Computed values

formula & space group & case & functional & result \\
\hline
(100) PuRu$_{2}$Si$_{2}$ surface & I4/mmm, No. 139 & 6.1 Å film & GGA-PBEsol & magnetic moment 1.03 μB per atom \\
Sc8Sn3GeN2 & Amm2 & - & PET-MAD-S 1.6 (machine-learned potential) & polycrystalline transverse sound velocity 3.224 km/s; Debye temperature from elastic constants 393.4 K \\